Simulation summary

According to spin-polarised G0W0 from HSE06, rutile MnF2 (start: HSE06) has an E(lowest unoccupied d) − E_CBM (G₀W₀/HSE06) of 2.71 eV.